Calculated properties

| crystal | case | method | remark | minimum energy thermochemically required for the reaction at 0 K [eV] |
|---|---|---|---|---|
| gas-phase DEA reaction PbBr3 + e⁻ → PbBr2 + Br⁻ | - | r2SCAN-D4//ωB97X-D3(BJ) | not checked against measurements | -2.26 |
| gas-phase reaction e + SiF2(OSiH3) → SiF(OSiH3) + F⁺ + 2e | - | PBE0-D3(BJ)//ωB97X-D3(BJ) | not checked against measurements | 22.00 |
| gas-phase reaction e + SiF2I2 → SiF2I + I⁺ + 2e | - | B2GP-PLYP-D3(BJ)//ωB97X-D3(BJ) | not checked against measurements | 13.42 |
| O-loss channel forming OsO2F2⁻ in DEA to gaseous OsO3F2 | - | PBE0-D3(BJ)//ωB97X-D3(BJ) | not checked against measurements | 0.47 |
| gas-phase dissociative ionization e⁻ + ZrCl3(NHMe) → ZrCl2(NHMe) + Cl⁺ + 2 e⁻ | - | PBE0-D3(BJ)//ωB97X-D3(BJ) | not checked against measurements | 17.93 |
| the gas-phase dissociative ionization e⁻ + 1-C4F8 → CF3CF2CFCF + F⁺ + 2 e⁻ | parent molecule: octafluoro-1-butene | B2GP-PLYP-D3(BJ)//ωB97X-D3(BJ) | this method's mean absolute error is over its lab check's limit | 22.73 |
| gas-phase dissociative ionization e⁻ + SiEtCl → SiCl + C2H5⁺ + 2 e⁻ | - | ωB97M-V//ωB97X-D3(BJ) | not checked against measurements | 11.01 |
| the gas-phase dissociative electron attachment e⁻ + CoCp(CO)2 → Co(CO)2⁻ + Cp | - | ωB97M-V//ωB97X-D3(BJ) | not checked against measurements; unsure, as CCSD(T) disagrees; the double hybrid and the other functionals disagree; a ground state's spin is unsure; spin-contaminated | 2.64 |
| gas-phase dissociative electron attachment e⁻ + GaMe(OAc) → Ga(OAc)⁻ + CH3 | - | CCSD(T)//ωB97X-D3(BJ) | not checked against measurements | 1.06 |
| gas-phase dissociative electron attachment e⁻ + CuH(hfac) → Cu(hfac) + H⁻ | hfac: hexafluoroacetylacetonato | PBE0-D3(BJ)//ωB97X-D3(BJ) | not checked against measurements | 1.20 |
| gas-phase ion-pair formation e⁻ + InMe(NMe2) → InMe⁺ + NMe2⁻ + e⁻ | - | PBE0-D3(BJ)//ωB97X-D3(BJ) | not checked against measurements | 7.91 |
| Br-loss channel forming CHClI⁻ in DEA to gaseous CHClBrI | - | CCSD(T)//ωB97X-D3(BJ) | not checked against measurements | 0.79 |
| gas-phase dissociative electron attachment e⁻ + ReMe3 → ReMe2 + CH3⁻ | - | PBE0-D3(BJ)//ωB97X-D3(BJ) | not checked against measurements | 2.75 |
| gas-phase dissociative electron attachment e⁻ + FeCp(OH) → Fe(OH)⁻ + Cp | - | ωB97M-V//ωB97X-D3(BJ) | not checked against measurements | 2.43 |
| reaction IrH(PF3)4(g) + e⁻ → Ir(PF3)4⁺(g) + H(g) + 2e⁻ | - | B2GP-PLYP-D3(BJ)//ωB97X-D3(BJ) | not checked against measurements | 10.51 |
| gas-phase ion-pair formation e⁻ + RuCp(allyl)(CO) → RuCp(allyl)⁻ + CO⁺ + e⁻ | - | ωB97M-V//ωB97X-D3(BJ) | not checked against measurements | 15.50 |